DFT results

* HfWNbC3 [P3m1]: DFT (PBEsol) formation energy -0.53 eV/atom
* Ni3Y2S2 [R-3m]: DFT-LDA formation energy -0.99 eV/atom
* Ti2CN [R-3m]: DFT (PBE) (remark: doubtful: it includes the strain energy of another functional's geometry) formation energy -1.35 eV/atom
* shandite-type Rh3Sn2S2: SevenNet-l3i5 (machine-learned potential) formation energy -0.50 eV/atom
* Cd2TeSe [Cm]: DFT-LDA formation energy -0.44 eV/atom
* Ta3Ru2W [P4/mmm]: r2SCAN meta-GGA formation energy -0.33 eV/atom
* AlB2-type YB2 [P6/mmm]: DFT (PBEsol) formation energy -0.63 eV/atom
* GaAl2P2N [Cm]: PBEsol+D3 (remark: doubtful: it includes the strain energy of another functional's geometry) formation energy -0.67 eV/atom
* Rb3NaBr4 [Pm-3m]: PET-OMAD-S (machine-learned potential) formation energy -1.75 eV/atom
* SrZn2As2 [P-3m1]: DFT (PBEsol) formation energy -0.65 eV/atom
* rock-salt ZnTe [Fm-3m]: PET-OMat-S (machine-learned potential) formation energy -0.18 eV/atom; vs observed: ZnTe (zincblende, F-43m): formation enthalpy = -120.5 kJ/mol (298 K)
* ZnCu2Ge [Fm-3m]: PET-OMat-S (machine-learned potential) formation energy 0.09 eV/atom
* Al2PAs [R3m]: r2SCAN meta-GGA formation energy -0.68 eV/atom
* Zr3NbN4 [P4/mmm]: DFT (PBE) (remark: doubtful: it includes the strain energy of another functional's geometry) formation energy -1.56 eV/atom
* VNbCN [Pmm2]: r2SCAN meta-GGA formation energy -0.74 eV/atom
* PtCuAl3 [P3m1]: DFT (PBE) formation energy -0.59 eV/atom
* HfTi2C3 [P-3m1]: WC formation energy -0.90 eV/atom
* MoRu2Al [Fm-3m]: r2SCAN meta-GGA formation energy -0.36 eV/atom
* PtCuAl [P3m1]: DFT (PBEsol) formation energy -0.34 eV/atom
* L12 Zr3Al: revPBE formation energy -0.30 eV/atom
* TaZr2TiN4 [P4/mmm]: DFT (PBE) formation energy -1.50 eV/atom
* Ti2NbC2N [I4mm]: r2SCAN meta-GGA formation energy -1.23 eV/atom
* VWGe4 [P4/mmm]: DFT (PBE) formation energy -0.04 eV/atom
* ScAlN2 [P3m1]: r2SCAN meta-GGA formation energy -1.71 eV/atom
* W7Ti [Pm-3]: PET-OMAD-S (machine-learned potential) formation energy 0.07 eV/atom
* L21 TiCu2In: DFT (PBEsol) formation energy -0.15 eV/atom
* NiAl2 [P-3m1]: PET-OMat-S (machine-learned potential) formation energy -0.32 eV/atom
* InAlN2 [P3m1]: DFT (PBEsol) formation energy -0.66 eV/atom
* TaMoN2 [P-6m2]: DFT (PBEsol) formation energy -0.87 eV/atom
* TaW2Nb [Pmmm]: DFT (PBE) formation energy -0.06 eV/atom
* Y2InN3 [P-3m1]: optB88-vdW formation energy -1.48 eV/atom
* WIr2Ti [P4/mmm]: DFT (PBE) formation energy -0.52 eV/atom